1. trigonal lead cadmium telluride Pb<sub>2</sub>CdTe<sub>3</sub> [No. 164]: PET-OMat-S (machine-learned potential) bulk modulus 39 GPa
2. tetragonal magnesium zinc oxide MgZnO<sub>2</sub> [No. 115], under biaxial strain of -0.8% in the (100) plane: PET-OMat-S+D3(BJ) (machine-learned potential) energy relative to the unstrained cell 1.010 meV/atom, mean in-plane stress, positive in tension -1.692 GPa
3. tetragonal tantalum niobium carbide TaNbC<sub>2</sub> [No. 123]: rSCAN density of states within about 0.2 eV of the Fermi level 0.314 states/eV per atom, mean Fermi velocity 9.051 10⁵ m/s
4. fcc iridium, under biaxial strain of +3% in the (001) plane: PET-MAD-S 1.6 (machine-learned potential) energy relative to the unstrained cell 39.69 meV/atom, mean in-plane stress, positive in tension 14.57 GPa